We ran evGW0@r2SCAN on tetragonal In<sub>2</sub>GaP<sub>2</sub>Sb (No. 119) (pressurized to 1 GPa) and found that its calculated E<sub>g</sub> (direct) is 0.945 eV.
We ran rVV10 on CrCo4 (I4/m) (remark: doubtful) and found that its DOS near E<sub>F</sub> (about ±0.4 eV) is 1.479 states/eV per atom, its spin polarization ratio near the Fermi energy is -34.18 % and its maximum spin magnetic moment on a single atom is 1.274 Bohr magnetons.
When 6H-SiC (No. 186) is calculated with GLLB-SC, the calculated electronic band gap is 3.4 eV. In the lab, it shows a band gap of 2.86 eV (α (mainly 6H), 298 K).
When monoclinic Zr<sub>2</sub>TiS<sub>3</sub>H<sub>3</sub>I<sub>3</sub> (No. 8) is calculated with r2SCAN+D3(BJ)-ATM, the ΔE<sub>f</sub> is -1.2 eV per atom.
When rhombohedral ordered InP<sub>0.25</sub>Sb<sub>0.75</sub> (No. 160) (under biaxial strain of -4.5% in the (0001) plane, other dimensions fixed) is calculated with r2SCAN+SOC, the DOS near E<sub>F</sub> (about ±0.2 eV) is 0.019 states/eV per atom, the elastic strain energy is 52.55 meV atom⁻¹ and the average in-plane stress (tensile positive) is -6.309 GPa.
We ran PET-OMAD-S (machine-learned potential) on tetragonal ZnTiN<sub>2</sub> (No. 122) and found that its ΔE<sub>f</sub> is -1.0 eV per atom.
When MnC2N2SeS (Cm) is calculated with DFT (LDA) (remark: not the ground state), the calculated electronic band gap is 0.2 eV.
When Sc2MnNi2Sn (P-3m1) (on the lattice of Sc2MnRu2Sn) is calculated with PBEsol+SOC, the DOS near E<sub>F</sub> (about ±0.2 eV) is 0.887 states/eV per atom, the maximum spin magnetic moment on a single atom is 3.519 Bohr magnetons and the magnitude of the largest atomic orbital magnetic moment is 0.016 Bohr magnetons.
We ran DFT-HSE06 on Ge3S3Se2Te (P3m1) and found that its DOS near E<sub>F</sub> (about ±0.2 eV) is 0.228 states/eV per atom.
We ran DFT-HSE06 on orthorhombic ordered Mg<sub>0.75</sub>Zn<sub>0.25</sub>S (No. 65) and found that its calculated electronic band gap is 2.3 eV.
We ran SevenNet-l3i5 (machine-learned potential) on monoclinic Na<sub>2</sub>MgZrTe<sub>4</sub> (No. 10) and found that its mean atomic volume is 29 Å³/atom.
When tetragonal ScSi<sub>2</sub>NbO<sub>8</sub> (No. 82) is calculated with r2SCAN+rVV10, the mean atomic volume is 9 Å³/atom.
When tetragonal MnReRh<sub>4</sub>Al<sub>6</sub> (No. 139) is calculated with PBEsol+DMFT, the maximum dynamically screened moment of a d shell in the paramagnetic state is 2.966 Bohr magnetons and the largest instantaneous d-electron local moment is 3.223 Bohr magnetons.
When monoclinic MgCd<sub>2</sub>Zn<sub>4</sub>O<sub>7</sub> (No. 8) (under biaxial strain of +1% in the (001) plane) is calculated with DFT-PBEsol, the min. optical phonon freq. at Γ (imag. as negative) is 45.48 1/cm.
We ran DFT-r2SCAN on Zn3HgS4 (Cmmm) and found that its DOS near E<sub>F</sub> (about ±0.2 eV) is 0.076 states/eV per atom.
When tetragonal SrFI (No. 129) is calculated with DFT-HSE06, the calculated electronic band gap is 5.5 eV.